First-principles data

1. BCl3 on bare alpha-Al2O3(0001), intact molecule, surface coverage 0.73 nm^-2: RPA+rSE@PBEsol//r2SCAN+rVV10 (remark: not checked against measurements; at best metastable, as a reacted form is lower in r2SCAN+rVV10; a bond of the surface opens) E_slab+ads − E_slab − E_ads,free -1.89 eV
2. hexafluoroacetylacetone (enol) adsorbed on Ru(0001), with a quarter layer of O in hcp hollows (2×2), intact molecule, surface coverage 0.99 nm^-2: rev-vdW-DF2 (remark: not checked against measurements) E_slab+ads − E_slab − E_ads,free -1.06 eV
3. PH3 adsorbed on fluorinated monoclinic HfO2(-111), with 18.3 F per nm², coverage 0.76 per nm², intact: RPA+rSE@PBEsol//r2SCAN+rVV10 (remark: not checked against measurements; the surface is metastable, as it has a lower form; a bond of the surface opens) E_slab+ads − E_slab − E_ads,free -0.68 eV
4. TaCl5 adsorbed on Si0.5Ge0.5(100)-(2×1), with one H on each dimer atom, coverage 0.82 per nm², intact: HSE06-D3//r2SCAN+rVV10 (remark: not checked against measurements; one random arrangement of the alloy) E_slab+ads − E_slab − E_ads,free -1.06 eV
5. BCl3 adsorbed on bare α-MoO3(010), coverage 0.77 per nm², intact: rev-vdW-DF2//r2SCAN+rVV10 (remark: not checked against measurements) E_slab+ads − E_slab − E_ads,free -0.24 eV
6. SiH4* on Si-terminated t-WSi2(112): optB88-vdW//rev-vdW-DF2 (remark: the same calculation in rev-vdW-DF2 missed its lab check) chemisorption or physisorption energy (negative if bound) -0.28 eV
7. NH3/Ni(100), clean surface, intact molecule, surface coverage 1.04 nm^-2: rev-vdW-DF2 (remark: the same calculation in r2SCAN+rVV10 missed its lab check) E_slab+ads − E_slab − E_ads,free -1.08 eV
8. surface-bound I atom on Si-terminated NiSi2(111): RPBE//rev-vdW-DF2 (remark: the same calculation in rev-vdW-DF2 missed its lab check) chemisorption or physisorption energy (negative if bound) -2.07 eV, reaction energy of formation from gaseous HI and gaseous H2 -1.03 eV